Calculated properties

## (100)-oriented Zn2SnGeAs4 surface [No. 82], thickness t = 5.7 Å
HSE06 results
electron affinity χ: 4.69 eV

## Sn2PtS5Se [No. 8], two-dimensional (2D) nanosheet, 1L
vdW-DF-C09 results
remark: doubtful
electron affinity χ: 4.87 eV

## AgCoF4 [Cmmm], (010) surface, 3.6 Å film
PBEsol+U results
remark: not the ground state
electron affinity χ: 6.17 eV

## (110)-oriented PbSn2SSe2 surface [No. 139], thickness t = 11.8 Å
HSE06 results
electron affinity χ: 3.29 eV